Relaxed structures from a DFT study of Si on Hf's site next to a vacancy of O in HfZrO4 (Pc)

They can include metastable forms and reference structures, such as a clean host or a free molecule. Learned potentials proposed many of the starting structures, and made any amorphous part.

A periodic cell (Hf23O95SiZr24, charge +1, net moment 1 μB), relaxed in HSE06:
143
Lattice="-5.2731 -10.1022 5.0861 -5.25 5.0511 -10.1482 5.2808 -5.0511 -10.1641" pbc="T T T"
Zr -0.071 -1.153 -17.818
O -1.393 0.18 -16.592
O -1.396 -4.859 -16.492
O -0.7 -2.187 -16
Hf -2.426 -1.166 -15.263
Hf -2.426 -6.16 -15.209
Hf 0.195 -3.846 -15.242
O -1.179 -4.888 -13.98
O -3.8 -0.164 -13.962
O -1.177 0.178 -14.011
O -3.79 -5.216 -13.916
O -4.463 -7.942 -13.843
O -1.898 -7.286 -13.515
O 0.706 -2.833 -13.465
O -1.913 -2.177 -13.467
O -4.542 -2.847 -13.447
Zr -2.741 -8.962 -12.704
Zr -5.37 -6.259 -12.672
Zr -0.16 -6.242 -12.683
Zr 2.458 -3.857 -12.699
Zr -2.781 -3.823 -12.663
Zr -0.15 -1.165 -12.702
Zr -2.802 1.213 -12.704
O 3.614 -5.067 -11.583
O -4.051 -10.255 -11.365
O -1.417 -9.941 -11.395
O -4.077 -5.197 -11.397
O 1.102 -5.21 -11.399
O -1.468 -4.886 -11.415
O -4.036 -0.125 -11.407
O -1.42 0.204 -11.43
O -3.44 -7.815 -11.069
O -3.408 2.349 -10.964
O -6.009 -7.265 -10.918
O -0.767 -7.286 -10.923
O 1.906 -2.852 -10.891
O -3.374 -2.814 -10.9
O -5.987 -2.185 -10.891
O -0.739 -2.205 -10.933
Hf -2.477 -6.232 -10.155
Hf 2.769 -6.229 -10.176
Hf -2.441 -1.164 -10.157
Hf -2.442 -11.287 -10.118
Hf -5.079 -8.906 -10.141
Hf 0.176 -8.918 -10.143
Hf -5.095 -3.858 -10.13
Hf 0.154 -3.856 -10.143
Hf -5.084 1.199 -10.143
O 4.26 -4.743 -9.136
O -3.796 -10.248 -8.86
O -1.154 -9.935 -8.857
O -3.809 -5.209 -8.87
O 1.493 -5.177 -8.876
O -6.445 -4.865 -8.852
O -1.175 -4.891 -8.883
O -3.813 -0.175 -8.888
O -6.449 0.209 -8.877
O -1.167 0.15 -8.891
O -4.509 -7.882 -8.388
O 0.755 -7.871 -8.39
O -7.143 -7.259 -8.375
O -1.904 -7.274 -8.398
O 3.383 -7.159 -8.362
O 0.724 -2.829 -8.37
O -7.174 -2.168 -8.386
O -1.908 -2.202 -8.379
O -1.896 -12.287 -8.329
O -4.549 -2.847 -8.347
O -4.525 2.172 -8.348
Zr -0.112 -11.313 -7.6
Zr -2.753 -8.928 -7.576
Zr 2.508 -8.862 -7.623
Zr -5.424 -6.245 -7.59
Zr -0.155 -6.23 -7.604
Zr -2.79 -3.85 -7.592
Zr 2.458 -3.819 -7.585
Zr -5.423 -1.177 -7.615
Zr -0.152 -1.182 -7.59
Zr -2.782 1.154 -7.59
Zr -8.043 -3.785 -7.545
O -4.055 -10.289 -6.316
O 1.229 -10.33 -6.289
O -1.402 -10.04 -6.303
O -4.099 -5.213 -6.316
O 1.199 -5.219 -6.33
O -6.814 -4.915 -6.283
O -1.446 -4.897 -6.331
O -4.062 -0.184 -6.329
O -1.414 0.171 -6.338
O -9.61 -4.587 -6.055
O -0.743 -7.303 -5.856
O -6.111 -2.273 -5.876
O -0.683 -12.551 -5.758
O -3.348 -7.91 -5.817
O 1.908 -7.907 -5.828
O -5.968 -7.267 -5.796
O -3.391 -2.832 -5.804
O 1.897 -2.836 -5.809
O -0.752 -2.223 -5.846
O -3.343 2.201 -5.807
Hf -5.075 -8.936 -5.058
Hf 0.181 -8.928 -5.052
Hf -2.46 -6.238 -5.06
Hf -2.448 -1.174 -5.053
Hf -2.462 -11.325 -5.032
Hf -5.099 -3.859 -5.048
Hf 0.165 -3.853 -5.043
Si 0.011 -13.827 -4.94
Hf -7.672 -6.276 -4.947
O -3.788 -10.29 -3.778
O -1.148 -9.963 -3.783
O -3.799 -5.225 -3.789
O -6.395 -4.91 -3.76
O -1.184 -4.894 -3.804
O -3.831 -0.172 -3.8
O -1.175 0.187 -3.83
O -8.974 -5.373 -3.643
O -1.879 -12.296 -3.254
O -4.516 -7.926 -3.275
O -7.103 -7.32 -3.259
O -1.897 -7.26 -3.295
O -4.541 -2.845 -3.296
O 0.697 -2.832 -3.283
O -1.876 -2.198 -3.302
Zr -2.76 -8.916 -2.511
Zr -5.371 -6.269 -2.487
Zr -0.144 -6.227 -2.523
Zr -2.775 -3.851 -2.539
Zr -0.195 -1.116 -2.449
O -1.422 -4.853 -1.258
O -4.049 -10.288 -1.189
O -1.412 -9.941 -1.249
O -4.051 -5.218 -1.234
O -3.387 -2.833 -0.762
O -3.356 -7.888 -0.75
O -5.983 -7.257 -0.7
O -0.732 -2.185 -0.707
Hf -2.466 -11.262 0.046
Hf -5.085 -8.917 0.037
Hf -2.468 -6.209 0.005
O -3.82 -5.196 1.305
O -3.823 -10.288 1.438
O -4.521 -7.87 1.769

A periodic cell (Hf23O95SiZr24, charge +1, net moment 1 μB), relaxed in HSE06:
143
Lattice="-5.2731 -10.1022 5.0861 -5.25 5.0511 -10.1482 5.2808 -5.0511 -10.1641" pbc="T T T"
Zr -0.054 -1.222 -17.746
O -1.416 -4.867 -16.492
O -1.401 0.177 -16.502
O -0.702 -2.207 -15.95
Hf -2.456 -6.257 -15.239
Hf 0.193 -3.892 -15.23
Hf -2.416 -1.175 -15.212
O -3.801 -0.164 -13.958
O -1.158 0.173 -13.97
O -3.841 -5.252 -13.939
O -1.191 -4.855 -13.946
O -1.95 -7.259 -13.451
O 0.738 -2.85 -13.461
O -4.584 -7.932 -13.364
O -4.546 -2.883 -13.431
O -1.913 -2.174 -13.419
Zr -2.753 -8.976 -12.683
Zr -0.165 -6.239 -12.701
Zr -2.755 -3.853 -12.678
Zr 2.502 -3.894 -12.725
Zr -0.139 -1.189 -12.705
Zr -2.781 1.207 -12.66
Zr -5.382 -6.092 -12.583
O 3.729 -4.989 -11.505
O -1.423 -9.932 -11.396
O -4.05 -5.184 -11.376
O 1.164 -5.203 -11.417
O -1.436 -4.873 -11.402
O -4.037 -0.197 -11.416
O -1.411 0.175 -11.419
O -4.05 -10.27 -11.336
O -6.037 -7.262 -10.972
O -3.378 -7.862 -10.909
O -0.731 -7.251 -10.903
O -3.336 -2.841 -10.883
O 2.009 -2.825 -10.936
O -5.974 -2.198 -10.895
O -0.68 -2.203 -10.903
O -3.317 2.137 -10.821
Hf 0.195 -8.899 -10.191
Hf 2.819 -6.252 -10.184
Hf 0.195 -3.872 -10.155
Hf -2.441 -1.174 -10.155
Hf -2.447 -11.304 -10.109
Hf -5.079 -8.894 -10.133
Hf -2.446 -6.232 -10.139
Hf -5.074 -3.821 -10.077
Hf -5.068 1.16 -10.144
O -1.156 -9.885 -8.883
O -3.786 -5.209 -8.868
O 1.469 -5.212 -8.875
O -6.429 -4.909 -8.893
O -1.139 -4.876 -8.877
O 4.125 -4.835 -8.891
O -3.822 -0.211 -8.882
O -6.465 0.195 -8.873
O -1.197 0.168 -8.886
O -3.788 -10.261 -8.834
O 0.748 -7.893 -8.397
O -7.161 -7.259 -8.381
O -1.908 -7.245 -8.364
O 0.844 -2.777 -8.419
O -7.142 -2.208 -8.389
O -1.874 -2.218 -8.379
O -1.851 -12.28 -8.296
O -4.514 -7.897 -8.35
O 3.371 -7.178 -8.336
O -4.525 -2.862 -8.317
O -4.563 2.131 -8.311
Zr -0.043 -11.217 -7.748
Zr -2.775 -8.907 -7.584
Zr 2.509 -8.866 -7.604
Zr -0.154 -6.262 -7.615
Zr -5.416 -6.208 -7.6
Zr -2.757 -3.867 -7.581
Zr -5.434 -1.179 -7.594
Zr -0.176 -1.177 -7.598
Zr -2.781 1.174 -7.614
Zr 2.394 -3.925 -7.523
Zr -8.128 -3.838 -7.491
O 1.171 -10.222 -6.358
O -9.149 -5.386 -6.395
O -4.1 -10.25 -6.312
O -1.412 -10.218 -6.324
O -4.024 -5.257 -6.326
O 1.202 -5.216 -6.331
O -1.405 -4.909 -6.326
O -6.628 -4.811 -6.314
O -4.046 -0.184 -6.329
O -1.41 0.169 -6.343
O -0.772 -7.354 -5.881
O -8.703 -2.686 -5.943
O -3.346 -7.948 -5.785
O 1.894 -7.881 -5.8
O -6.006 -7.227 -5.831
O -3.35 -2.869 -5.8
O 1.886 -2.828 -5.837
O -5.982 -2.178 -5.779
O -0.736 -2.224 -5.849
O -3.35 2.201 -5.799
Hf -2.672 -11.191 -5.059
Hf -5.159 -8.869 -5.064
Hf -7.768 -6.181 -5.066
Hf -2.467 -6.233 -5.072
Hf -5.086 -3.877 -5.069
Hf -2.453 -1.19 -5.057
Hf 0.175 -8.932 -5.048
Hf 0.16 -3.845 -5.015
Si -0.453 -13.532 -4.269
O -3.871 -10.251 -3.773
O -1.257 -9.967 -3.795
O -3.822 -5.231 -3.808
O -6.458 -4.882 -3.788
O -1.19 -4.902 -3.811
O -3.844 -0.201 -3.806
O -1.2 0.184 -3.826
O -9.047 -5.318 -3.666
O -1.678 -12.508 -3.639
O -4.558 -7.899 -3.283
O -7.163 -7.277 -3.257
O -1.906 -7.247 -3.296
O -4.575 -2.873 -3.257
O 0.713 -2.844 -3.257
O -1.908 -2.224 -3.316
Zr -2.811 -8.864 -2.513
Zr -5.438 -6.239 -2.512
Zr -0.143 -6.232 -2.53
Zr -2.784 -3.865 -2.548
Zr -0.138 -1.116 -2.446
O -4.051 -10.283 -1.264
O -1.427 -9.913 -1.26
O -4.06 -5.218 -1.257
O -1.416 -4.878 -1.268
O -3.368 -7.883 -0.763
O -3.364 -2.836 -0.757
O -5.994 -7.233 -0.696
O -0.722 -2.216 -0.696
Hf -2.481 -11.243 0.048
Hf -5.099 -8.936 0.002
Hf -2.44 -6.235 0.009
O -3.852 -10.227 1.251
O -3.82 -5.204 1.264
O -4.563 -7.874 1.742

A periodic cell (Hf23O95SiZr24), relaxed in HSE06:
143
Lattice="-5.2731 -10.1022 5.0861 -5.25 5.0511 -10.1482 5.2808 -5.0511 -10.1641" pbc="T T T"
Zr -0.151 -1.19 -17.788
O -1.401 0.153 -16.486
O -1.953 -5.317 -16.435
O -0.759 -2.303 -16.037
Si -2.341 -6.451 -15.158
Hf -2.446 -1.196 -15.233
Hf 0.256 -3.785 -15.123
O -3.607 -5.375 -14.344
O -1.101 -4.886 -14.017
O -3.804 -0.208 -13.956
O -1.183 0.164 -13.967
O -1.956 -7.199 -13.606
O -1.866 -2.231 -13.473
O -4.554 -7.948 -13.374
O -4.509 -2.958 -13.443
O 0.77 -2.827 -13.388
Zr -2.751 -3.963 -12.862
Zr -2.758 -8.895 -12.684
Zr -5.429 -6.278 -12.692
Zr -0.107 -6.207 -12.733
Zr 2.555 -3.845 -12.656
Zr -0.152 -1.155 -12.66
Zr -2.789 1.183 -12.682
O -4.018 -5.24 -11.544
O -1.403 -4.865 -11.477
O -4.046 -10.284 -11.407
O -1.41 -9.926 -11.417
O 1.221 -5.225 -11.425
O 3.874 -4.869 -11.397
O -4.047 -0.185 -11.41
O -1.424 0.183 -11.41
O -0.755 -7.278 -10.999
O -3.353 -7.895 -10.898
O -5.99 -7.255 -10.89
O -3.345 -2.869 -10.907
O 1.942 -2.853 -10.869
O -5.988 -2.213 -10.908
O -0.703 -2.177 -10.876
O -3.37 2.227 -10.908
Hf -5.08 -8.931 -10.151
Hf 0.184 -8.894 -10.169
Hf -2.44 -6.208 -10.198
Hf -5.06 -3.873 -10.186
Hf 0.191 -3.859 -10.165
Hf -2.433 -11.256 -10.131
Hf 2.821 -6.244 -10.126
Hf -2.469 -1.202 -10.149
Hf -5.084 1.151 -10.117
O -3.82 -10.259 -8.875
O -1.186 -9.885 -8.89
O -3.823 -5.214 -8.942
O 1.449 -5.188 -8.896
O -6.446 -4.882 -8.878
O -1.19 -4.872 -8.924
O 4.097 -4.85 -8.894
O -3.811 -0.171 -8.875
O -1.178 0.174 -8.87
O -6.443 0.167 -8.791
O 0.724 -7.841 -8.458
O -4.558 -7.905 -8.358
O -1.926 -7.222 -8.401
O 3.33 -7.209 -8.351
O -7.169 -2.241 -8.399
O -1.929 -2.189 -8.35
O -4.532 2.214 -8.375
O -1.913 -12.265 -8.341
O -7.183 -7.245 -8.343
O -4.586 -2.857 -8.344
O 0.702 -2.852 -8.35
Zr -0.117 -11.21 -7.604
Zr -2.785 -8.889 -7.613
Zr -5.424 -6.234 -7.607
Zr -0.156 -6.228 -7.64
Zr -2.806 -3.856 -7.628
Zr 2.475 -3.869 -7.606
Zr -8.04 -3.845 -7.586
Zr -0.16 -1.182 -7.596
Zr -2.811 1.181 -7.598
Zr 2.407 -8.954 -7.521
Zr -5.514 -1.232 -7.511
O -4.046 -5.221 -6.35
O -4.058 -10.267 -6.32
O -1.448 -9.921 -6.332
O 1.21 -5.242 -6.341
O -9.301 -5.13 -6.295
O -6.683 -4.855 -6.31
O -1.429 -4.849 -6.347
O -4.217 -0.092 -6.32
O -1.475 0.161 -6.316
O -0.739 -7.252 -5.865
O -0.691 -12.256 -5.787
O -3.366 -7.887 -5.815
O 1.879 -7.923 -5.794
O -5.991 -7.243 -5.799
O 1.908 -2.859 -5.804
O -3.409 -2.802 -5.842
O -0.73 -2.207 -5.801
O -3.333 2.229 -5.788
O -8.577 -2.615 -5.732
O -6.066 -2.194 -5.664
Hf 0.151 -8.967 -5.189
Hf -2.457 -11.27 -5.062
Hf -2.443 -6.228 -5.082
Hf 0.174 -3.882 -5.072
Hf 0.191 -13.913 -5.043
Hf -5.093 -8.917 -5.049
Hf -7.717 -6.232 -5.044
Hf -5.083 -3.887 -5.045
Hf -2.444 -1.198 -5.038
O -3.808 -10.262 -3.787
O -1.146 -9.968 -3.813
O -9.06 -5.2 -3.785
O -3.809 -5.222 -3.803
O -6.441 -4.882 -3.78
O -1.17 -4.907 -3.798
O -3.76 -0.145 -3.785
O -1.155 0.16 -3.78
O -1.941 -12.3 -3.27
O -4.545 -7.906 -3.268
O -7.182 -7.253 -3.265
O -1.902 -7.263 -3.3
O -4.539 -2.859 -3.278
O 0.708 -2.868 -3.284
O -1.9 -2.203 -3.276
Zr -2.779 -8.912 -2.514
Zr -0.125 -6.305 -2.543
Zr -5.418 -6.248 -2.504
Zr -2.768 -3.877 -2.513
Zr -0.131 -1.186 -2.491
O -1.42 -9.932 -1.256
O -4.074 -10.272 -1.23
O -4.049 -5.227 -1.235
O -1.414 -4.878 -1.227
O -3.361 -2.845 -0.753
O -3.36 -7.892 -0.728
O -5.984 -7.248 -0.708
O -0.723 -2.202 -0.72
Hf -2.467 -11.278 0.02
Hf -2.458 -6.226 0.03
Hf -5.087 -8.907 0.056
O -3.812 -10.278 1.306
O -3.848 -5.269 1.335
O -4.55 -7.92 1.842

A periodic cell (Hf23O95SiZr24, charge -1, net moment 1 μB), relaxed in HSE06:
143
Lattice="-5.2731 -10.1022 5.0861 -5.25 5.0511 -10.1482 5.2808 -5.0511 -10.1641" pbc="T T T"
Zr -0.084 -1.145 -17.809
O -1.406 -4.865 -16.499
O -1.401 0.171 -16.512
O -0.693 -2.2 -15.968
Hf -2.451 -6.252 -15.244
Hf 0.195 -3.877 -15.241
Hf -2.41 -1.184 -15.219
O -3.801 -5.197 -13.962
O -1.17 -4.856 -13.951
O -3.793 -0.166 -13.955
O -1.157 0.176 -13.972
O 0.731 -2.852 -13.452
O -1.962 -7.249 -13.441
O -4.545 -2.862 -13.435
O -1.904 -2.173 -13.425
O -4.657 -8.002 -13.345
Zr -2.809 -8.969 -12.714
Zr -0.16 -6.237 -12.706
Zr -5.413 -6.123 -12.659
Zr -2.759 -3.856 -12.678
Zr 2.499 -3.886 -12.713
Zr -0.126 -1.182 -12.699
Zr -2.779 1.2 -12.662
O 3.713 -5.034 -11.558
O -4.053 -10.288 -11.354
O -1.429 -9.927 -11.42
O -4.01 -5.192 -11.396
O 1.163 -5.207 -11.421
O -1.419 -4.869 -11.41
O -4.033 -0.195 -11.411
O -1.394 0.172 -11.426
O -3.356 -7.895 -10.896
O -6.003 -7.241 -10.862
O -0.721 -7.244 -10.894
O -3.341 -2.84 -10.877
O 1.967 -2.846 -10.892
O -5.959 -2.19 -10.88
O -0.697 -2.201 -10.898
O -3.301 2.122 -10.802
Hf 0.191 -8.906 -10.19
Hf -2.458 -6.23 -10.161
Hf 2.817 -6.222 -10.19
Hf 0.177 -3.876 -10.155
Hf -2.446 -1.172 -10.156
Hf -2.441 -11.29 -10.127
Hf -5.077 -8.889 -10.14
Hf -5.078 -3.863 -10.114
Hf -5.066 1.172 -10.133
O -1.15 -9.911 -8.896
O 1.419 -5.254 -8.884
O -3.808 -5.23 -8.874
O -6.438 -4.9 -8.877
O -1.184 -4.882 -8.884
O 4.044 -4.714 -8.943
O -3.826 -0.206 -8.878
O -6.464 0.201 -8.872
O -1.192 0.166 -8.898
O -3.784 -10.27 -8.848
O 0.733 -7.917 -8.377
O -1.916 -7.253 -8.361
O 0.737 -2.862 -8.364
O -7.141 -2.199 -8.386
O -1.906 -2.202 -8.368
O -1.864 -12.27 -8.276
O -4.526 -7.922 -8.326
O -7.179 -7.243 -8.338
O 3.363 -7.155 -8.347
O -4.536 -2.879 -8.323
O -4.573 2.145 -8.293
Zr -0.048 -11.245 -7.715
Zr -2.767 -8.927 -7.583
Zr 2.512 -8.868 -7.614
Zr -0.167 -6.262 -7.616
Zr -5.414 -6.223 -7.598
Zr -2.769 -3.874 -7.595
Zr 2.393 -3.946 -7.552
Zr -5.427 -1.19 -7.599
Zr -0.163 -1.187 -7.616
Zr -2.787 1.183 -7.612
Zr -8.106 -3.861 -7.513
O 1.204 -10.246 -6.367
O -9.123 -5.412 -6.419
O -1.402 0.172 -6.358
O -4.05 -10.277 -6.32
O -1.382 -10.124 -6.346
O -4.016 -5.259 -6.329
O 1.194 -5.241 -6.319
O -1.405 -4.899 -6.331
O -6.606 -4.821 -6.316
O -4.039 -0.182 -6.332
O -8.593 -2.725 -5.945
O -3.332 -7.945 -5.782
O 1.908 -7.892 -5.813
O -0.752 -7.328 -5.85
O -5.983 -7.243 -5.813
O -3.337 -2.871 -5.801
O 1.897 -2.85 -5.803
O -5.94 -2.161 -5.767
O -0.722 -2.209 -5.833
O -3.325 2.183 -5.773
Hf 0.18 -8.959 -5.059
Hf -5.117 -8.909 -5.074
Hf -7.751 -6.192 -5.075
Hf -2.453 -6.236 -5.064
Hf -5.079 -3.878 -5.072
Hf -2.444 -1.181 -5.065
Hf -2.514 -11.248 -5.04
Hf 0.173 -3.847 -5.026
Si -0.583 -13.281 -4.387
O -3.852 -10.31 -3.799
O -1.301 -9.815 -3.792
O -3.826 -5.227 -3.811
O -6.462 -4.881 -3.799
O -1.187 -4.891 -3.813
O -3.833 -0.198 -3.805
O -1.198 0.191 -3.845
O -9.042 -5.364 -3.684
O -1.867 -12.423 -3.337
O -4.56 -7.921 -3.284
O -1.935 -7.199 -3.252
O -4.575 -2.876 -3.253
O -1.91 -2.225 -3.319
O -7.158 -7.274 -3.242
O 0.703 -2.862 -3.237
Zr -2.807 -8.894 -2.532
Zr -5.438 -6.241 -2.521
Zr -0.147 -6.235 -2.53
Zr -2.781 -3.863 -2.544
Zr -0.132 -1.116 -2.462
O -4.044 -10.287 -1.282
O -4.062 -5.217 -1.262
O -1.415 -4.867 -1.261
O -1.424 -9.889 -1.242
O -3.365 -7.885 -0.749
O -5.985 -7.228 -0.695
O -3.358 -2.837 -0.746
O -0.708 -2.204 -0.681
Hf -2.456 -11.261 0.03
Hf -5.087 -8.941 -0.009
Hf -2.437 -6.243 0.006
O -3.859 -10.246 1.231
O -3.821 -5.218 1.264
O -4.563 -7.895 1.757

A periodic cell (Hf23O95SiZr24), relaxed in HSE06:
143
Lattice="-5.2731 -10.1022 5.0861 -5.25 5.0511 -10.1482 5.2808 -5.0511 -10.1641" pbc="T T T"
Zr -0.154 -1.244 -17.723
O -1.219 -4.71 -16.625
O -1.408 0.185 -16.478
O -0.672 -2.154 -15.897
Hf 0.178 -3.923 -15.262
Hf -2.443 -1.184 -15.206
Si -2.098 -6.575 -14.962
O -1.253 -5.118 -14.122
O -3.811 -0.152 -13.953
O -3.937 -5.197 -13.91
O -1.187 0.173 -13.941
O -4.534 -7.947 -13.396
O -1.862 -7.322 -13.416
O 0.672 -2.931 -13.402
O -4.544 -2.816 -13.428
O -1.912 -2.233 -13.432
Zr -0.1 -6.256 -12.671
Zr -5.388 -6.201 -12.721
Zr -2.83 -3.921 -12.736
Zr 2.483 -3.878 -12.691
Zr -0.156 -1.214 -12.691
Zr -2.78 1.207 -12.686
Zr -2.805 -8.975 -12.644
O -1.395 -4.876 -11.485
O -4.04 -10.299 -11.4
O -1.404 -9.95 -11.412
O -4.022 -5.251 -11.387
O 1.224 -5.246 -11.404
O 3.827 -4.881 -11.384
O -4.034 -0.152 -11.403
O -1.429 0.195 -11.402
O -3.342 -7.929 -10.864
O -5.973 -7.251 -10.872
O -0.715 -7.256 -10.891
O -3.347 -2.861 -10.888
O 1.928 -2.859 -10.898
O -5.969 -2.187 -10.878
O -0.713 -2.184 -10.864
O -3.378 2.291 -10.923
Hf 0.2 -8.934 -10.152
Hf -2.441 -6.231 -10.161
Hf 0.182 -3.872 -10.161
Hf -2.451 -11.3 -10.134
Hf -5.096 -8.935 -10.141
Hf 2.789 -6.266 -10.122
Hf -5.055 -3.854 -10.144
Hf -2.453 -1.184 -10.15
Hf -5.081 1.185 -10.142
O -3.83 -10.302 -8.875
O -1.195 -9.919 -8.891
O -3.826 -5.229 -8.88
O 1.441 -5.208 -8.885
O -6.463 -4.866 -8.894
O -1.193 -4.878 -8.917
O 4.05 -4.902 -8.855
O -3.827 -0.173 -8.879
O -6.45 0.144 -8.943
O -1.2 0.179 -8.877
O -1.933 -12.306 -8.351
O 0.727 -7.872 -8.426
O -1.938 -7.234 -8.351
O 0.714 -2.858 -8.362
O -4.57 -7.925 -8.34
O 3.343 -7.253 -8.33
O -7.182 -7.218 -8.349
O -4.562 -2.867 -8.314
O -7.166 -2.176 -8.317
O -1.925 -2.181 -8.345
O -4.547 2.163 -8.336
Zr -7.992 -3.898 -7.718
Zr -0.142 -11.266 -7.614
Zr -2.793 -8.928 -7.607
Zr -5.404 -6.245 -7.612
Zr -0.153 -6.25 -7.622
Zr -2.787 -3.863 -7.608
Zr 2.467 -3.868 -7.599
Zr -0.15 -1.181 -7.614
Zr -5.431 -1.123 -7.596
Zr -2.77 1.174 -7.598
Zr 2.471 -8.97 -7.55
O 1.044 -10.086 -6.486
O -1.415 -4.869 -6.35
O -4.09 -10.284 -6.333
O -1.497 -9.969 -6.343
O -4.04 -5.247 -6.341
O 1.206 -5.23 -6.339
O -9.289 -4.949 -6.297
O -6.68 -4.798 -6.33
O -3.978 -0.229 -6.326
O -1.383 0.19 -6.319
O -0.632 -12.299 -5.791
O -3.373 -7.913 -5.798
O 1.919 -7.886 -5.791
O -0.74 -7.263 -5.832
O -5.994 -7.22 -5.801
O -3.336 -2.88 -5.773
O 1.906 -2.853 -5.815
O -0.719 -2.198 -5.814
O -3.36 2.178 -5.803
O -5.962 -2.135 -5.629
Hf -2.481 -11.278 -5.067
Hf -5.105 -8.925 -5.073
Hf 0.172 -8.946 -5.069
Hf -7.708 -6.193 -5.051
Hf -2.444 -6.244 -5.088
Hf -5.046 -3.904 -5.051
Hf 0.172 -3.874 -5.076
Hf -2.432 -1.183 -5.064
Hf 0.057 -13.987 -4.957
O -3.85 -10.288 -3.809
O -1.262 -9.909 -3.82
O -9.118 -5.254 -3.786
O -3.833 -5.241 -3.82
O -6.46 -4.885 -3.799
O -1.199 -4.874 -3.824
O -3.83 -0.194 -3.798
O -1.177 0.175 -3.781
O -1.898 -12.318 -3.303
O -4.568 -7.93 -3.256
O -7.197 -7.237 -3.276
O -1.939 -7.22 -3.263
O -4.536 -2.89 -3.251
O 0.694 -2.846 -3.271
O -1.899 -2.17 -3.245
Zr -2.789 -8.917 -2.536
Zr -5.42 -6.247 -2.521
Zr -0.153 -6.222 -2.532
Zr -2.777 -3.875 -2.548
Zr -0.149 -1.167 -2.489
O -4.038 -10.288 -1.257
O -1.395 -9.919 -1.277
O -4.036 -5.246 -1.278
O -1.411 -4.848 -1.279
O -3.35 -2.865 -0.752
O -3.341 -7.93 -0.692
O -5.984 -7.257 -0.709
O -0.707 -2.156 -0.693
Hf -2.44 -11.295 -0.027
Hf -5.082 -8.927 0.022
Hf -2.453 -6.214 -0.009
O -3.831 -5.238 1.236
O -3.824 -10.306 1.273
O -4.518 -7.919 1.848
